First-principles data

crystal & symmetry & system & method & enthalpy relative to the P3121 structure [meV/atom] \\
\hline
SiO2 & P3221 & at 9 GPa & rigid-ion Morse (force field) & 0.000 \\
AlSbO4 & C2221 & at 1.5 GPa & PET-OMat-S (machine-learned potential) & 20.99 \\